DFT results

- trigonal B2PS [P-3m1, trigonal]: DFT (r2SCAN) G 46 GPa, Young's modulus (Y) 109 GPa
- trigonal Al2WN3 [P3m1, trigonal]: r2SCAN, from the optical spectrum ħω_p (Drude) 1.83 eV
- orthorhombic Er2HfS5 [Pnma, orthorhombic]: r2SCAN+rVV10 B0 99 GPa
- monoclinic Mg3GaN3 [P2/m, monoclinic]: HSEsol calculated minimum direct energy gap 2.78 eV, volumetric mass density 3.68 g/cc, energy relative to competing phases 19 meV atom⁻¹
- trigonal Be4GeTe5 [P3m1, trigonal]: r2SCAN+rVV10 volume 23.5 A^3/atom
- hexagonal Ta3N2 [P63/mmc, hexagonal]: r2SCAN+rVV10 total magnetic moment per atom 0.00 μB/atom
- hexagonal Ti2InN [P63/mmc, hexagonal]: r2SCAN, for the best-conducting or the mean polarisation (remark: above a zero of ε1 at 0.75 eV that is too damped to count) lowest plasmon energy ħω_p (highest-conductivity or averaged polarization) 14.45 eV
- half-Heusler MgPtSn: DFT-PBEsol volume 20.6 A^3/atom